Within HISS, Na2GeCl4 (space group Cmmm) is found to have a calculated Eg of 4.4 eV.